{"formula": "CH3N(CH)CHCN(CH3)CH3(ads) → CH3N(CH)CHCN(CH2)CH3(ads) + H(ads) on the Co(0001) surface", "xc": "RPBE//rev-vdW-DF2", "remark": "not checked against measurements", "ΔE_rxn (species adsorbed separately) [eV]": 0.15}
{"formula": "amorphous Si3N4 with 4.3 NH2 and 4.3 NH per nm²", "case": "tricarbonyl(cycloheptatriene)molybdenum adsorbed, 1.16 nm² cell", "xc": "r2SCAN+rVV10", "remark": "one patch of a glass that a learned potential made; the slab has a lower form", "adsorption-induced change in cell dipole moment, positive with the positive end outward [e Å]": -0.39, "ZPE correction to E_ads [eV]": 0.02, "entropy of adsorption in the harmonic approximation at 250 °C and 1 bar [J/(mol K)]": -189}